Calculated properties

formula  system  method  remark  result
Mo(CH₂CHCH₂)₄(ads) → Mo(CH₂CHCH₂)₃(CH₂CHCH)(ads) + H(ads) on Mo(110) at a CH₂CHCH₂ precoverage of 2.9 nm⁻²  cell cross-section 1.75 nm^2  rev-vdW-DF2  this method missed its lab check on clean surfaces' barriers; the layer rearranges into a higher form than its reference, and a lower one may exist; the search may have missed a lower arrangement of the layer; a lower path may have been missed  activation barrier from the adsorbed reactant 0.67 eV
bilayer of one GaSe-type AlS layer on one polar α-In₂Se₃-type Ga₂S₃ layer  polar layer's dipole facing GaSe-type AlS, which lies on its fourfold side, 1×1 on 1×1 cells, polar layer strained  rev-vdW-DF2  not checked against measurements  interlayer spacing between the facing atomic planes 3.150 Å; electrostatic potential step (vacuum above minus below) 1.450 V
the gas-phase protolysis Co(CH2CHCH2)(CO)3 + H2O2 → Co(OOH)(CO)3 + CH3CHCH2  -  PW6B95-D3(BJ)//ωB97X-D3(BJ)  the same calculation in ωB97M-V missed its lab check on activation energies  activation enthalpy at 298 K (from separated reactants, triplet path) 91.6 kJ/mol
the aqueous oxidation of the Ge-Ge bond of Ge(OH)2-Ge on an edge of a ten-atom cage cut from germanium and capped with H, as on a (100) face (a cluster model of germanium) by H2O2  3 further explicit waters, etchant at 1 mol/L, one-step oxidation  ωB97M-V/SMD//B3LYP-D4  this method missed its lab check; ωB97M-V's barriers for Ge and SiGe are far above those from measured etch rates  gas-phase electronic part of the Gibbs energy barrier at 25 °C -1.0 kJ/mol; continuum solvation part of the Gibbs energy barrier at 25 °C 73.8 kJ/mol; zero-point part of the Gibbs energy barrier at 25 °C -0.3 kJ/mol; thermal enthalpy part of the Gibbs energy barrier at 25 °C -2.1 kJ/mol; entropic (-TΔS) part of the Gibbs energy barrier at 25 °C 60.6 kJ/mol
Zr(NEtMe)4 adsorbed on bare Ti(0001)  coverage 0.64 per nm², intact  r2SCAN+rVV10  may include a change of the slab's magnetic state; the slab's magnetism is unchecked; the slab's magnetism is probably much exaggerated; at best metastable, as a reacted form is lower in r2SCAN+rVV10  largest change in C-N bond length on adsorption 0.034 Å
amorphous In-Ga-Zn oxide (In:Ga:Zn = 1:1:4)  Zn atom (bonded to 3 O and 1 H; to 4 O without the defect; 1.84 Å from the defect) at an O vacancy holding two H (charge 0; as two H on metals; the missing O was bonded to 1 In, 1 Ga and 2 Zn; nearest metals Ga at 1.8 Å, Zn at 2.1 Å, In at 2.4 Å, Zn at 2.6 Å and Ga at 3.3 Å)  r2SCAN  such values missed their lab check; a learned potential made the glass  quadrupole coupling C_Q of ⁶⁷Zn -27.9 MHz; field-gradient asymmetry η 0.76
hydroxylated wurtzite ZnO(0001) with 5.6 bridging OH/nm²  reaction O-SnI3* + H2O → O-SnI2(OH)* + HI (co-reactant's ligand exchange; following O-H* + SnI4 → O-SnI3* + HI; the grafted Sn is bonded to two O of the surface; one surface proton has also moved), periodic surface cell, 1.08 nm²  rev-vdW-DF2//r2SCAN+rVV10  r2SCAN+rVV10 missed its lab check on barriers; other bonds change too; the barrier may be largely the molecule's release from another site; the polar slab has an unscreened field; the saddle may be that of another motion  activation barrier (from the adsorbed state) 2.69 eV; transition-state energy (relative to the separated reactants) 1.48 eV; reverse barrier (from the adsorbed products) 0.66 eV
an O vacancy with added 2 F near the interface of amorphous SiO2 on monolayer MoS2  1.8 Å into the amorphous SiO2 from interface 1  HSE06+D3(BJ)  one site in one model; not checked against measurements  passivation reaction energy (negative if exothermic) exchanging atoms with F2 molecules (Fermi level at mid-gap of monolayer MoS2) -10.22 eV; passivation reaction energy (negative if exothermic) from 2 HF, releasing H2 (Fermi level at mid-gap of monolayer MoS2) -4.41 eV
gas-phase dissociative ionization e⁻ + Mg(EtCp)(OH) → Mg(EtCp) + OH⁺ + 2 e⁻  -  PBE0-D3(BJ)//ωB97X-D3(BJ)  not checked against measurements  thermochemical threshold energy at 0 K 17.40 eV
a 6-atom Ru cluster on α-cristobalite SiO2(101) with 4.9 Cl per nm²  lowest form found, unreacted with the surface  r2SCAN+rVV10  this method missed its lab check; may include a change of the surface itself; rests on an intact structure that is metastable against reacting with the surface; the program warned about an electronic state  binding energy per atom against isolated adatoms (positive if bound) 2.66 eV; energy to detach one atom as an isolated adatom 4.34 eV; energy per atom relative to the bulk metal 3.10 eV; binding energy per atom against free atoms (positive if bound) 3.57 eV; energy to split into adsorbed clusters of 4 and 2 atoms 5.83 eV; energy to split into adsorbed clusters of 3 and 3 atoms 6.14 eV
amorphous 10:1:1 indium-gallium-zinc oxide  O atom (bonded to 3 In and 1 Ga; 3.76 Å from the defect) at an O vacancy (charge 0; the missing O was bonded to 4 In; nearest metals In at 1.4 Å, In at 2.1 Å, In at 2.2 Å, In at 2.5 Å and In at 3.8 Å)  r2SCAN  such values missed their lab check; a learned potential made the glass; it may ionize in a larger cell  quadrupole coupling C_Q of ¹⁷O -2.20 MHz; field-gradient asymmetry η 0.55
isolated Ir atom on a graphene sheet under 3% in-plane biaxial tensile strain  -  r2SCAN+rVV10  this method missed its lab check on metal adatoms  adsorption energy from the free atom (negative if bound) -1.442 eV